| Compound | Space group | Case | Functional | Result |
|---|---|---|---|---|
| Ge2TeS | P21/m | at 300 K | r²SCAN | cubic force at classical thermal amplitudes (% of harmonic) 22; percent 4-phonon contribution to τ⁻¹ of heat-carrying phonons 17; tunnelling contribution as a percentage of thermal conductivity 17 |
| sulvanite Cu3NbSe4 | - | at 300 kelvin | r²SCAN | 50% thermal conductivity accumulation frequency at 100 nm grain size 48 cm-1; 90% thermal conductivity accumulation frequency at 100 nm grain size 82 cm-1 |